| Crystal | Space group | System | Theory | Remark | Initial-state As 3d binding-energy shift from the perfect crystal (one atom 1.0 Å from the defect's centre) [eV] | Initial-state As 3d binding-energy shift from the perfect crystal (one atom 3.2 Å from the defect's centre) [eV] | Initial-state As 3d binding-energy shift from the perfect crystal (mean over 2 atoms 3.4 Å from the defect's centre) [eV] | Initial-state As 3d binding-energy shift from the perfect crystal (mean over 5 atoms 4.0 Å from the defect's centre) [eV] | Initial-state As 3d binding-energy shift from the perfect crystal (mean over 3 atoms 4.7 Å from the defect's centre) [eV] |
|---|---|---|---|---|---|---|---|---|---|
| zincblende GaAs | F-43m | C substitutional on As complexed with As on the Ga site, charge -1 | r2SCAN | such values missed their lab check; one k-point can split like atoms by about 0.3 eV | 0.70 | 0.02 | -0.29 | -0.23 | -0.24 |